r2SCAN meta-GGA gives the 60 Ga atoms in amorphous ternary oxide containing gallium and zinc in a mole ratio of 5 to 1 (undefected host, quenched structure no. 7) (remark: not checked against measurements; a learned potential made the glass) an initial-state σ(ΔEB) of Ga 1s across atoms of 0.26 eV, a minimum minus mean Ga 1s binding energy in the initial-state approximation of -0.59 eV and a most positive initial-state Ga 1s chemical shift from the average binding energy of these gallium atoms of 0.52 eV.
r2SCAN meta-GGA gives the 14 Ga atoms in a-InGaZnO (In:Ga:Zn = 3:1:1) (undefected host, quenched structure no. 7) (remark: not checked against measurements; a learned potential made the glass) an initial-state σ(ΔEB) of Ga 1s across atoms of 0.18 eV, a minimum minus mean Ga 1s binding energy in the initial-state approximation of -0.35 eV and a most positive initial-state Ga 1s chemical shift from the average binding energy of these gallium atoms of 0.21 eV.
r2SCAN meta-GGA predicts that the 24 Ga atoms in amorphous ternary oxide containing indium and gallium in a mole ratio of 2 to 1 (undefected host, quenched structure no. 3) (remark: not checked against measurements; a learned potential made the glass) has an initial-state σ(ΔEB) of Ga 1s across atoms of 0.30 eV, a minimum minus mean Ga 1s binding energy in the initial-state approximation of -0.70 eV and a most positive initial-state Ga 1s chemical shift from the average binding energy of these gallium atoms of 0.50 eV.